{"compound": "Pt5Cu7", "space_group": "Cmmm, no. 65", "method": "EAM (force field)", "Hill-averaged shear modulus GH [GPa]": 46.12, "Hill-averaged Young's modulus [GPa]": 127.0, "VRH Poisson's ratio": 0.377, "polycrystalline P-wave velocity [km/s]": 3.871, "polycrystalline transverse sound velocity [km/s]": 1.718, "Debye temperature derived from elastic moduli [K]": 248.2}
{"compound": "GaAl2Bi3", "space_group": "P3m1, no. 156", "method": "PET-OMat-S (machine-learned potential)", "Hill-averaged shear modulus GH [GPa]": 20.46, "Hill-averaged Young's modulus [GPa]": 51.80, "stiffness matrix element C11 [GPa]": 65.55, "stiffness matrix element C12 [GPa]": 25.29, "stiffness matrix element C13 [GPa]": 18.18, "stiffness matrix element C33 [GPa]": 77.84}
{"compound": "K2Ag2TiSe4", "space_group": "C222", "method": "SevenNet-l3i5+D3(BJ) (machine-learned potential)", "Hill-averaged shear modulus GH [GPa]": 8.24, "Hill-averaged Young's modulus [GPa]": 22.36, "VRH Poisson's ratio": 0.357, "polycrystalline P-wave velocity [km/s]": 2.847, "polycrystalline transverse sound velocity [km/s]": 1.341, "Debye temperature derived from elastic moduli [K]": 150.7}
{"compound": "ReFe2Al", "space_group": "F-43m", "method": "SevenNet-0 (machine-learned potential)", "Hill-averaged shear modulus GH [GPa]": 24.85, "Hill-averaged Young's modulus [GPa]": 71.59, "stiffness matrix element C11 [GPa]": 202.9, "stiffness matrix element C12 [GPa]": 198.2, "stiffness matrix element C44 [GPa]": 71.78, "VRH Poisson's ratio": 0.440}
{"compound": "MgGa2SnN4", "space_group": "Pmm2", "method": "r²SCAN", "Hill-averaged shear modulus GH [GPa]": 82.39, "Hill-averaged Young's modulus [GPa]": 210.7, "VRH Poisson's ratio": 0.279, "polycrystalline P-wave velocity [km/s]": 6.961, "polycrystalline transverse sound velocity [km/s]": 3.857}
{"compound": "CO2", "space_group": "Pa-3, no. 205", "method": "rev-vdW-DF2", "Hill-averaged shear modulus GH [GPa]": 4.67, "Hill-averaged Young's modulus [GPa]": 12.09, "stiffness matrix element C11 [GPa]": 14.27, "stiffness matrix element C12 [GPa]": 7.56, "stiffness matrix element C44 [GPa]": 5.83, "measured": "Young's modulus 13.12 GPa (solid, 80 K)"}
{"compound": "SiTe3", "space_group": "P4/mmm, no. 123", "method": "GGA-PBEsol", "Hill-averaged shear modulus GH [GPa]": 15.30, "Hill-averaged Young's modulus [GPa]": 42.20, "stiffness matrix element C11 [GPa]": 90.02, "stiffness matrix element C12 [GPa]": 70.04, "stiffness matrix element C13 [GPa]": 17.64, "stiffness matrix element C33 [GPa]": 132.9}
{"compound": "NbSI2", "space_group": "C2, no. 5", "method": "PET-OMAD-S+D3(BJ) (machine-learned potential)", "remark": "doubtful: it relaxed to a cell whose proportions differ from the given one's by over 8%", "Hill-averaged shear modulus GH [GPa]": 23.55, "Hill-averaged Young's modulus [GPa]": 56.43, "VRH Poisson's ratio": 0.198}
{"compound": "Ta7Ge", "space_group": "Pm-3", "method": "PET-OMat-S (machine-learned potential)", "Hill-averaged shear modulus GH [GPa]": 64.66, "Hill-averaged Young's modulus [GPa]": 173.5, "stiffness matrix element C11 [GPa]": 286.8, "stiffness matrix element C12 [GPa]": 130.5, "stiffness matrix element C44 [GPa]": 56.95, "VRH Poisson's ratio": 0.342}
{"compound": "FeCoSi", "space_group": "P63/mmc, no. 194", "method": "r²SCAN", "remark": "doubtful", "Hill-averaged shear modulus GH [GPa]": 63.06, "Hill-averaged Young's modulus [GPa]": 171.5, "stiffness matrix element C11 [GPa]": 352.7, "stiffness matrix element C12 [GPa]": 167.4, "stiffness matrix element C13 [GPa]": 111.2, "stiffness matrix element C33 [GPa]": 357.9}
{"compound": "CoPd2IrGe8", "space_group": "C2, no. 5", "method": "PET-OMat-S (machine-learned potential)", "Hill-averaged shear modulus GH [GPa]": 33.58, "Hill-averaged Young's modulus [GPa]": 91.85, "VRH Poisson's ratio": 0.368, "polycrystalline P-wave velocity [km/s]": 4.316, "polycrystalline transverse sound velocity [km/s]": 1.974, "Debye temperature derived from elastic moduli [K]": 258.7}
{"compound": "MgPd5Cd2", "space_group": "I4/mmm", "method": "PET-MAD-S 1.6 (machine-learned potential)", "Hill-averaged shear modulus GH [GPa]": 38.89, "Hill-averaged Young's modulus [GPa]": 105.3, "stiffness matrix element C11 [GPa]": 170.3, "stiffness matrix element C12 [GPa]": 72.24, "stiffness matrix element C13 [GPa]": 115.5, "stiffness matrix element C33 [GPa]": 139.7}